DFT results

According to PBEsol, Ag2ClF2 (Fddd, #70) has an average DOS within approximately ±0.2 eV of the Fermi level of 0.607 states/eV per atom. At the LDA level, the Ir2Rh(1 0 0) surface (I4/mmm, #139) (d_slab = 5.4 Å) shows an average DOS within approximately ±0.2 eV of the Fermi level of 1.829 states/eV per atom. At the r²SCAN+SOC level, the Cs2HgF6(1 1 0) surface (Fm-3m, #225) (d_slab = 12.8 Å) (remark: doubtful: the cells may be in different spin or electronic states, so their differences needn't come from the stated change) shows an average DOS within approximately ±0.2 eV of the Fermi level of 1.002 states/eV per atom. According to v2-sregTM, BaCuBi (P-6m2) has an average DOS within approximately ±0.2 eV of the Fermi level of 0.300 states/eV per atom and a mean Fermi speed of 2.217 10⁵ m/s. According to HSE06, the V3Ir(1 1 0) surface (Fm-3m, #225) (d_slab = 4.2 Å) has an average DOS within approximately ±0.2 eV of the Fermi level of 0.626 states/eV per atom. At the SOGGA level, the TaCo(0 1 0) surface (Cmcm, #63) (d_slab = 8.3 Å) shows an average DOS within approximately ±0.2 eV of the Fermi level of 1.167 states/eV per atom. According to r²SCAN+SOC, YAuIn (P-62m) (remark: doubtful) has an average DOS within approximately ±0.2 eV of the Fermi level of 0.339 states/eV per atom. At the SCAN+rVV10 level, Rb2LaOsO6 (Fm-3m, #225) shows an average DOS within approximately ±0.2 eV of the Fermi level of 0.445 states/eV per atom. At the HSE06 level, the Ca3Ir2B(1 0 0) surface (C2/c, #15) (d_slab = 9.0 Å) shows an average DOS within approximately ±0.2 eV of the Fermi level of 0.431 states/eV per atom. According to r²SCAN, Zr3TaC2N2 (R-3m, #166) has an average DOS within approximately ±0.2 eV of the Fermi level of 0.289 states/eV per atom. At the LDA level, the IrCu3Al6(11-20) surface (P3m1, #156) (d_slab = 6.2 Å) (remark: doubtful) shows an average DOS within approximately ±0.2 eV of the Fermi level of 0.318 states/eV per atom. According to r²SCAN, the PdAsS(0 0 1) surface (P2_13, #198) (d_slab = 5.9 Å) has an average DOS within approximately ±0.2 eV of the Fermi level of 0.419 states/eV per atom.